At the r2SCAN+rVV10 level, CoCsS2 in C2/m shows a valence-band separation E_v1 − E_v2 within the VBM spin channel of 0.00 eV. At the r²SCAN level, Cr2GaBiS6 in P21/m shows a valence-band separation E_v1 − E_v2 within the VBM spin channel of 0.06 eV. According to r2SCAN+rVV10, MnCd4Te4Se in I-4 has a valence-band separation E_v1 − E_v2 within the VBM spin channel of 0.00 eV. At the r2SCAN+rVV10 level, C13H14CuN4O2S in P-1 shows a valence-band separation E_v1 − E_v2 within the VBM spin channel of 0.05 eV. At the r2SCAN+rVV10 level, PuSrTlCl6 in P-31c shows a valence-band separation E_v1 − E_v2 within the VBM spin channel of 0.00 eV and an energy offset to the valence-band maximum of the other spin channel of 1.58 eV. According to r²SCAN, Mn5KS8 in P-1 has a valence-band separation E_v1 − E_v2 within the VBM spin channel of 0.05 eV. According to r²SCAN, GdNiBi in F-43m has a valence-band separation E_v1 − E_v2 within the VBM spin channel of 0.00 eV. According to r2SCAN+rVV10, Au(AsF6)F in P21/c has a valence-band separation E_v1 − E_v2 within the VBM spin channel of 0.00 eV. According to r2SCAN+U, Cr2(PO4)I in P21/c has a valence-band separation E_v1 − E_v2 within the VBM spin channel of 0.00 eV. At the r2SCAN+rVV10 level, CrAgO4 in P21/c shows a valence-band separation E_v1 − E_v2 within the VBM spin channel of 0.00 eV. According to r2SCAN+U+rVV10, Mn2PbK3Cl9 in P-3m1 has a valence-band separation E_v1 − E_v2 within the VBM spin channel of 0.33 eV. According to r2SCAN+rVV10, InMnYSe3 in P21/m has a valence-band separation E_v1 − E_v2 within the VBM spin channel of 0.39 eV.